With HSE06 on r²SCAN geometries, we obtain for an O atom (bonded to 4 In at 2.13 to 2.36 Å) in In2O3 in the amorphous state (pristine, quenched model 5) (remark: such values missed their lab check; a learned potential made the glass) a quadrupole coupling C_Q of ¹⁷O of 2.14 MHz.
With DFT-HSE06, we obtain for a nearest-neighbor Ti_{Hf}–Li_{i} pair in baddeleyite-type HfO2 (spin state with total moment 0 μB for defect charge +1 and 1 μB for defect charge 0) a transition level above valence band (+1/0) of 3.36 eV and a transition level below conduction band (+1/0) of 2.36 eV.
Calculations on the band of the up-and-down vibration of H bonded to three Mo (mixed with the in-plane vibration of H bonded to three Mo; one mode per cell) at the reacting site before the step NMe2* + H* → HNMe2 (earlier: HNMe2 dissociates at a bond to H) on clean (110) surface of molybdenum (in-plane cell area of 1.1 nm²) with DFT-PBEsol (remark: such values missed their lab check in r2SCAN+rVV10) yield a harmonic wavenumber of 1196 cm-1.
Calculations on the dissociation of adsorbed CH3O into adsorbed CH3 and O on the Al/Ru-terminated RuAl(110) surface with harmonic transition-state theory on r²SCAN+rVV10//rev-vdW-DF2 (remark: the same calculation in rev-vdW-DF2 missed its lab check on barriers; the slab's lower magnetic state isn't used) yield a log10 of the forward rate constant in s⁻¹ (200 °C) of 1.5, a log10 of the forward rate constant in s⁻¹ (300 °C) of 3.4, a log10 of the forward rate constant in s⁻¹ (400 °C) of 4.7 and a log10 of the backward rate constant in s⁻¹ (300 °C, per site at unit coverages) of -4.8.
Calculations on the surface reaction CHCCHCHCHCC_ads → CCCHCHCHCC_ads + H_ads on single-crystal Rh(100) with RPBE//rev-vdW-DF2 yield an activation barrier from the adsorbed reactant of 0.98 eV.
With DD-r²SCAN, we obtain for a nearest-neighbor Be_{Si}–O_{i} pair in 4H-SiC (ground-state configuration in each charge state) (remark: not checked against measurements) a lowest principal value of the elastic dipole (positive if it expands the crystal) (charge -1, Fermi level at the valence band top) of 4.6 eV, a middle principal value of the elastic dipole (positive if it expands the crystal) (charge -1, Fermi level at the valence band top) of 6.4 eV and a highest principal value of the elastic dipole (positive if it expands the crystal) (charge -1, Fermi level at the valence band top) of 26.0 eV.
Calculations on a cerium substitutional in Ge (growth conditions Δμ_Ce = 0 eV and Δμ_Ge = 0 eV, measured from the elemental solids or gases) with r²SCAN with HSE06 band edges (remark: an unsure finite-size correction; not converged with the cell's size; not checked against measurements) yield a formation energy with Fermi level at valence band top (charge +2) of 2.22 eV, a formation energy with Fermi level at valence band top (charge +1) of 1.45 eV, a formation energy with Fermi level at valence band top (charge 0) of 1.66 eV, a formation energy with Fermi level at valence band top (charge -1) of 1.79 eV, a formation energy with Fermi level at valence band top (charge -2) of 2.88 eV and a formation energy with Fermi level in mid gap of 1.41 eV.
Calculations on an In atom (bonded to 6 O; 3.98 Å from the defect) at an O vacancy (charge +2; the missing O was bonded to 3 In; nearest metals In at 2.3 Å, In at 2.5 Å, In at 3.2 Å, In at 3.6 Å and In at 3.7 Å) in amorphous In-Zn oxide (In:Zn = 5:1) with DFT-r2SCAN (remark: such values missed their lab check, which had only other elements; a learned potential made the glass; includes a lasting rearrangement of the glass; the sign means little, as η is near 1) yield a quadrupole coupling C_Q of ¹¹⁵In of 64 MHz and a field-gradient asymmetry η of 0.94.
Calculations on Ni_{i} in hafnon (HfSiO4) (at the lowest point of the migration energy curve) with DFT-r2SCAN (remark: not checked against measurements) yield a lowest principal value of the elastic dipole (positive if it expands the crystal) (charge 0) of 6.8 eV, a middle principal value of the elastic dipole (positive if it expands the crystal) (charge 0) of 10.9 eV and a highest principal value of the elastic dipole (positive if it expands the crystal) (charge 0) of 12.7 eV.
With r²SCAN+rVV10, we obtain for the band of the symmetric Ti-Cl stretch of Cl bonded to Ru and Ti (mixed with the Ru-Cl stretch of Cl bonded to Ru and Ti; one mode per cell) at the reacting site before the step TiCl3* → TiCl2* + Cl* (earlier: TiCl4 dissociates at its bond to Cl) on clean (0001) surface of ruthenium (in-plane cell area of 1.0 nm²) a mean length of the stretching bonds of 2.324 Å, a Cartesian force constant between the bond's two atoms (along the bond) of 7.2 eV/Å² and a share of the named motion in the band of 71 %.
With rev-vdW-DF2, we obtain for the band of the rock of CH3 bonded to C (mixed with the C-C stretch of CH3 bonded to C; N-C stretch of CH2 bonded to C and N; the 2nd highest in wavenumber of 3 such; one mode per cell) at the reacting site after the step O-H* + Hf(NEtMe)4 → O-Hf(NEtMe)3* + HNEtMe on Si(100)-(2×1), with one OH and one H on each dimer, and every OH on the same side of the row (1.2 nm² cell) (remark: the product may have lower forms) a harmonic wavenumber of 876 cm-1.
With rev-vdW-DF2, we obtain for AlH3(N(CH3)3) adsorbed on Al-terminated γ-TiAl(110) precovered with 3.7 N(CH3)2 per nm² (1.37 nm² cell) (remark: this method missed its lab check on clean surfaces; the layer rearranges into a higher form than its reference, and a lower one may exist; an adsorbed state may be short-lived) an adsorption energy (negative if bound) of -1.30 eV and a change in adsorption energy from the clean surface (positive if weaker) of 0.60 eV.
With BEEF-vdW on rescaled rev-vdW-DF2 geometries, we obtain for the In_Si defect 1.6 Å beneath the Ni/Si-terminated (010) surface of NiSi (indices refer to a cell with b < a < c) (remark: the same calculation in rev-vdW-DF2 missed its lab check on pure metals; metastable, as a structure with a displaced host atom lies lower) a substitution energy (In taken from gaseous InH3 minus 3/2 H2, Si returned to solid Si) of -0.56 eV and a segregation energy (from the like site 5.0 Å deep, negative if this site is favored) of -0.02 eV.
With HSE06-D3(BJ), we obtain for the band of the O-H stretch of OH bonded to Si (one mode per cell) at the reacting site after the step O-SiMe3* + SiCl4 → O-SiCl3* + SiMe3Cl (earlier: SiMe3(NMe2) binds at O-H and loses NMe2 as HNMe2) on α-cristobalite SiO2(101) with 4.9 single silanols per nm² (1.6 nm² cell) (remark: such values missed their lab check in r2SCAN+rVV10; the product may have lower forms) a harmonic wavenumber of 3895 cm-1.
With DFT-r2SCAN, we obtain for Cl at a vacancy trap on the Ni sublattice of orthorhombic Ni2Si (space group #62) (minimum-energy V_Ni site, Cl neighbors: 8 Ni, one Si relocated to give Si_Ni + V_Si) a vibrational energy ħω of Cl in the fixed host (lowest of three modes) of 18 meV, a vibrational energy ħω of Cl in the fixed host (middle of three modes) of 25 meV and a vibrational energy ħω of Cl in the fixed host (highest of three modes) of 37 meV.
With r²SCAN on HSE06 geometries, we obtain for B on C's site next to N on C's site in C (space group Fd-3m) (charge -1, spin 1/2, about Cs symmetry, nucleus: C with 4 C at 1.53 to 1.55 Å, 2.36 Å from the atom with the most spin, mean of 2 alike) (remark: in a test radical the isotropic part was over 25% off the all-electron value) an isotropic ¹³C hyperfine coupling a of 39.2 MHz and an axial ¹³C hyperfine coupling b (A∥ = a + 2b) of 2.64 MHz.
With DFT-r2SCAN, we obtain for a Ga atom (bonded to 4 O; 3.77 Å from the defect) at an O vacancy with one H 3.4 Å away (charge +1; as H on metal; the missing O was bonded to 2 Ga and 1 Zn; the metals nearest to the vacant site are Ga at 1.7 Å, Ga at 2.0 Å, Zn at 2.1 Å, Ga at 3.3 Å and Zn at 3.4 Å) in amorphous ternary oxide containing gallium and zinc in a mole ratio of 2 to 1 (remark: not checked against measurements; a learned potential made the glass; without the cell's charged background, about 0.2 eV higher per unit of positive charge; with the core hole its sign may differ) an initial-state Ga 1s binding-energy shift (relative to its element's mean in the defect-free film) of -0.29 eV and an initial-state Ga 1s binding-energy shift (relative to the same atom without the defect) of -0.04 eV.
With LAK on r²SCAN+rVV10 geometries, we obtain for 2H-MoSe2 (P63/mmc) substitutionally doped with vanadium to 6.7×10²⁰ cm⁻³ (4.17% of the molybdenum sites) (layered bulk, periodic dopants (q = 0), undoped r2SCAN+rVV10 cell, w/o SOC) (remark: not checked against measurements) a band velocity relative to the undoped band's (corrected for the array's band folding, at the Fermi surface) of 0.91, a spectral weight kept by the unfolded band (at the Fermi surface) of 76 %, a share of the band on V (at the Fermi surface) of 12 % and a share of the band on the replaced atom before doping (at the Fermi surface) of 3.2 %.
Calculations on Sc_{Hf} in HfZrO4 (space group #7) (spin state with total moment 1 μB for defect charge 0 and 0 μB for defect charge -1) with DFT-r2SCAN (remark: the same atoms are lower as another defect; such values missed their lab check) yield an effective phonon energy (charge 0, along the 0/-1 configuration coordinate) of 26 meV, a relaxation energy (charge -1, from the geometry of charge 0) of 0.94 eV, a Huang Rhys factor (charge -1, from the geometry of charge 0) of 22, an effective phonon energy (charge -1, along the 0/-1 configuration coordinate) of 36 meV and an emission width at 0 K (electron capture at charge 0) of 0.54 eV.
With DFT-r2SCAN, we obtain for Ag_{La} in cubic La2O3 (Wyckoff position 24d, coordinated by 6 O at an average distance of 2.45 Å) (remark: the spin is unsure; this charge state isn't settled) a local moment on the Ag atom (charge +3, in its PAW sphere) of 0.00 μB and a local moment on the Ag atom (charge -1, in its PAW sphere) of 0.37 μB.
With LAK on r²SCAN geometries, we obtain for an O atom (bonded to 3 In and 1 Zn; 2.59 Å from the defect) at interstitial H (charge +1; as a hydroxyl; nearest metals In at 2.4 Å, Zn at 2.6 Å, In at 2.6 Å, In at 2.9 Å and Ga at 3.0 Å) in amorphous InGaZnO_x (In/Ga/Zn molar ratio 3/1/1) (remark: such values missed their lab check; a learned potential made the glass) a quadrupole coupling C_Q of ¹⁷O of 2.23 MHz.
With r²SCAN+rVV10//rev-vdW-DF2, we obtain for Ru(CO)4 adsorbed on Ru/Si-terminated CsCl-type RuSi(110) precovered with 4.1 CO per nm² (in-plane cell area 0.97 nm²) (remark: the same calculation in rev-vdW-DF2 missed its lab check on clean surfaces; it may split as it lands) an adsorption energy (negative if bound) of -3.56 eV and a change in adsorption energy from the clean surface (positive if weaker) of 0.13 eV.
Calculations on an O atom (bonded to 2 In and 1 Ga; 3.06 Å from the defect) at an O vacancy (charge 0; the missing O was bonded to 1 In and 2 Ga; nearest metals In at 1.3 Å, Ga at 1.6 Å, In at 3.5 Å, Ga at 3.5 Å and Ga at 3.5 Å) in amorphous ternary oxide containing indium and gallium in a mole ratio of 1 to 1 with LAK on r²SCAN geometries (remark: such values missed their lab check; a learned potential made the glass; includes a lasting rearrangement of the glass) yield a quadrupole coupling C_Q of ¹⁷O of 5.75 MHz.
Calculations on Be on Al's site at the Al core of the perfect 60° dislocation in AlAs (space group F-43m) (Burgers vector 1/2⟨110⟩, line along ⟨110⟩, glide plane (111), core structure: glide set, with a 5/7 ring and a single period, one defect per 16.1 Å of line) with DFT-r2SCAN (remark: not checked against measurements; includes the potential of a charged line, which depends on the cell) yield a transition level above the bulk valence band (+1/-1, at the core) of 0.61 eV.